First-principles data

Crystal & Space group & System & Functional & Remark & Result & measured \\
\hline
CaS & Fm$\bar{3}$m & lattice fixed to that of SrS & HSE06 & - & calculated min. direct gap 4.261 eV & unstrained CaS (NaCl type, Fm-3m): smallest direct gap 5.34 eV (single crystal, 2 K, direct gap at X point) \\
WMoAl10 & P312 & +2% biaxial strain in the (0001) plane & PBE & - & DOS within ~0.4 eV of E$_{F}$ 0.206 states/eV per atom & - \\
In$_{3}$Pt$_{2}$ & P$\bar{3}$m1 & - & CHGNet 0.3.0 (machine-learned potential) & - & V/N 21.0 Å3/atom & - \\
Sn$_{2}$SiGe$_{3}$ & P3m1 & - & GFN1-xTB (tight binding) & without LO-TO splitting & highest optical phonon frequency at Γ 362 1/cm & - \\
Ti$_{2}$ZrHfO$_{8}$ & Pmm2 & - & PBE+D3(BJ) & - & calculated E$_{gap}$ 2.26 eV & - \\
Ni$_{2}$FeMn & Pmmm & biaxially strained by +1.5% in the (010) plane & PBEsol & - & V/N 11.0 Å3/atom & - \\
HfLi$_{8}$O$_{6}$ & R$\bar{3}$ & at 12 GPa & HSE06@PBE & - & calculated min. direct gap 7.841 eV & - \\
Mg5Pb & R32 & - & PBEsol & doubtful & DOS within ~0.2 eV of E$_{F}$ 0.476 states/eV per atom & - \\
TiS2 & - & sheet & PBE & - & mean nearest-neighbour distance 2.431 Å; height difference Δz between the highest and lowest atoms 2.847 Å; unit cell dimension a 3.412 Å; average distance from the Ti site to its 6 nearest neighbors 2.431 Å & - \\
NbTaLu$_{2}$O$_{8}$ & C2 & - & AM05 & - & calculated E$_{gap}$ 3.61 eV & - \\
SrAl2TiO6 & P4/mmm & - & PBE & - & enthalpy of formation -2.62 eV per atom & - \\
ZnMg & Pm$\bar{3}$m & - & r2SCAN & - & V/N 17.3 Å3/atom & - \\